{"compound": "KNa₂PO₄", "space_group": "I4̄2m", "method": "DFT-r2SCAN", "electronic permittivity": 2.31}